{"formula": "InCl3 adsorbed on bare NiSi(010), in the setting Pnma, whose b is the shortest axis", "case": "coverage 0.89 per nm², intact", "xc": "r2SCAN+rVV10", "remark": "partly dissociated, with a bond stretched by over 18%; the thin slab distorts; the surface is metastable, as it has a lower form; at best metastable, as a reacted form is lower in r2SCAN+rVV10", "shortest bond from adsorbate In to surface Si [Å]": 2.65, "shortest bond from adsorbate Cl to surface Ni [Å]": 2.34, "shortest bond from adsorbate Cl to surface Si [Å]": 2.16, "largest change in In-Cl bond length on adsorption [Å]": 0.599}
{"formula": "alpha-Al2O3", "sg": "R-3c", "case": "Cu_Al defect, 1×10^20 uncharged defects per cm³, each with 2 unpaired electrons, mean over directions", "xc": "r2SCAN + T-matrix and Boltzmann transport", "remark": "this method missed its lab check; leaves out scattering by the defect's spin or reorientation", "lattice thermal conductivity at 200 K [W/(m K)]": 61.7, "lattice thermal conductivity at 400 K [W/(m K)]": 24.7, "lattice thermal conductivity at 600 K [W/(m K)]": 16.1}
{"formula": "NHNH(ads) → NHN(ads) + H(ads) on ε-TaN(10-11) (N termination)", "xc": "rev-vdW-DF2", "remark": "not checked against measurements", "reaction energy (each species adsorbed separately) [eV]": -0.40}
{"formula": "hydroxylated monoclinic HfO2(-111), with 2.3 terminal OH and 2.3 bridging OH per nm²", "case": "reaction O-H* + SiMe2(NMe2)2 → O-SiMe2(NMe2)* + HNMe2 (first ligand exchange), 1.31 nm² cell", "xc": "HSE06-D3(BJ)//r2SCAN+rVV10", "remark": "r2SCAN+rVV10 missed its lab check on barriers; a higher saddle may lie on the way; a lower path may exist; the barrier may be largely the molecule's release from another site", "activation barrier (from the adsorbed state) [eV]": 1.05, "transition-state energy (relative to the separated reactants) [eV]": -0.42, "overall barrier (largest rise from any state to a later one, desorption included) [eV]": 1.05}
{"formula": "hydroxylated MgO(111), with 13.1 bridging OH per nm²", "case": "band of the O-H stretch of OH bonded to three Mg (6 modes per cell) at the reacting site before the step O-H* + HfCl4 → O-HfCl3* + HCl, slab model with a cell area of 0.9 nm²", "xc": "r2SCAN+rVV10", "remark": "such values missed their lab check in r2SCAN+rVV10", "harmonic wavenumber of the band's lowest mode [cm-1]": 3899, "harmonic wavenumber of the band's highest mode [cm-1]": 3904}
{"formula": "amorphous ZrO2 on amorphous Al2O3", "case": "O atom (bonded to 4 Zr at 2.12 to 2.29 Å; 4.4 Å into the amorphous ZrO2 from the interface) in a stack", "xc": "r2SCAN ΔSCF on HSE06 geometries", "remark": "atoms' shifts narrowly missed their lab check; one small model of the interface", "core-level O 1s binding-energy shift (relative to the mean line inside the amorphous ZrO2) [eV]": 0.26}
{"formula": "gas-phase electron-impact dissociative ionization SiCl3(OAc) + e⁻ → Cl⁺ + SiCl2(OAc) + 2e⁻", "xc": "r2SCAN-D4//ωB97X-D3(BJ)", "remark": "not checked against measurements", "thermochemical threshold energy at 0 K [eV]": 17.65}
{"formula": "gaseous SiI(OMe)2", "case": "name: iododimethoxosilicon", "xc": "ωB97M-V//ωB97X-D3(BJ)", "Si 3p share of the orbital emptied by vertical ionization [%]": 29, "Si 3s share of the orbital emptied by vertical ionization [%]": 24, "I 5p share of the orbital emptied by vertical ionization [%]": 22, "O 2p share of the orbital emptied by vertical ionization [%]": 18, "share of the orbital emptied by vertical ionization that lies outside the free atoms' occupied shells [%]": 5, "root-mean-square radius of the orbital emptied by vertical ionization [Å]": 2.0}
{"formula": "low-density non-crystalline InGaZnO4 (mass density 5.24 g/cm³)", "case": "Ga atom (with a share of the trapped electrons; neighbours O at 1.87, 1.88 and 1.92 Å; nearest metal Ga at 2.57 Å; 1.5 Å from the defect) at an O vacancy (charge 0; the missing O was bonded to 2 Ga and 2 Zn; nearest metals Ga at 1.5 Å, Ga at 1.6 Å, Zn at 2.5 Å, Zn at 3.3 Å and Zn at 3.6 Å)", "xc": "HSE06 ΔSCF on r2SCAN geometries", "remark": "not checked against measurements; a learned potential made the glass", "core-level Ga 2p binding-energy shift (relative to its element's mean in the defect-free film) [eV]": -0.53}
{"formula": "amorphous phase of In-Ga-Zn-O with 1:1:2 cation stoichiometry", "case": "In atom (neighbours O at 2.10, 2.16, 2.18, 2.19, 2.20 and 2.34 Å; nearest metal Zn at 3.11 Å; 3.91 Å from the defect) at interstitial H (charge 0; as H on metal; nearest metals Zn at 1.7 Å, In at 1.8 Å, Zn at 2.7 Å, Ga at 3.3 Å and In at 3.4 Å)", "xc": "HSE06 on r2SCAN geometries", "remark": "a learned potential made the glass; the structure isn't a minimum in HSE06; this method's Ga and In couplings were 30 to 70% too small in two measured radicals; the isotropic part lacks core polarization; this form is never the stable one in HSE06", "isotropic ¹¹⁵In hyperfine coupling [MHz]": -153, "principal ¹¹⁵In hyperfine value (smallest in size) [MHz]": -149, "principal ¹¹⁵In hyperfine value (middle in size) [MHz]": -153, "principal ¹¹⁵In hyperfine value (largest in size) [MHz]": -158}
{"formula": "amorphous In-Zn-O with In:Zn = 1:3", "case": "Zn atom (neighbours O at 1.92, 1.95 and 1.99 Å; H at 1.61 Å; nearest metal Zn at 2.50 Å; 1.61 Å from the defect) at an O vacancy holding one H (charge +1; as H on metal; the missing O was bonded to 1 In and 3 Zn; nearest metals Zn at 1.7 Å, In at 2.1 Å, Zn at 2.2 Å, Zn at 2.5 Å and Zn at 3.1 Å)", "xc": "r2SCAN", "remark": "not checked against measurements; a learned potential made the glass; without the cell's charged background, about 0.2 eV higher per unit of positive charge; with the core hole its sign may differ", "initial-state Zn 1s binding-energy shift (relative to its element's mean in the defect-free film) [eV]": 0.72, "initial-state Zn 1s binding-energy shift (relative to the same atom without the defect) [eV]": 0.44}
{"formula": "gaseous NbEtF4", "case": "name: ethyltetrafluoroniobium", "xc": "binary-encounter-Bethe (BEB) theory on Hartree-Fock orbitals with an ωB97M-V threshold", "remark": "not checked against measurements; Hartree-Fock's electronic state may differ from DFT's", "electron-impact ionization rate coefficient (Maxwellian electrons, kT = 2 eV) [m³/s]": 8.1e-17, "electron-impact ionization rate coefficient (Maxwellian electrons, kT = 3 eV) [m³/s]": 8.6e-16, "electron-impact ionization rate coefficient (Maxwellian electrons, kT = 5 eV) [m³/s]": 7.7e-15, "electron-impact ionization rate coefficient (Maxwellian electrons, kT = 10 eV) [m³/s]": 5.5e-14}
{"formula": "Si(100)-(2×1) with the dangling bond of every dimer atom saturated by one H", "case": "O atom (in C3H7O; bonded to C, and to Si of the surface) of reacted acetone (turned into C3H7O (with H from the slab, on Si)), areal coverage of 0.85 per square nanometer", "xc": "HSE06 ΔSCF on r2SCAN+rVV10 geometries", "remark": "not checked against measurements; other products may be lower", "core-level O 1s binding-energy shift (relative to O bonded to C in gaseous acetone) [eV]": -1.78}
{"formula": "the gas-phase dissociation SnMeEt⁺ → SnMe⁺ + C2H5", "xc": "ωB97M-V//ωB97X-D3(BJ)", "remark": "not checked against measurements", "dissociation energy at 0 K [eV]": 1.38}
{"formula": "gas-phase reaction ScCp2(NiPr2) → ScCp2 + NiPr2", "xc": "a collision-limit estimate on ωB97M-V//PBE0-D3(BJ)", "remark": "not checked against measurements", "log10 of an upper bound on the high-pressure rate constant in s⁻¹ (200 °C)": -11.2, "log10 of an upper bound on the high-pressure rate constant in s⁻¹ (300 °C)": -5.6, "log10 of an upper bound on the high-pressure rate constant in s⁻¹ (400 °C)": -1.6}
{"formula": "gas-phase dissociation GaMe2(OSiMe3) → GaMe2 + OSiMe3", "xc": "B2GP-PLYP-D3(BJ)//ωB97X-D3(BJ)", "remark": "not checked against measurements", "bond dissociation energy at 0 K [eV]": 4.99}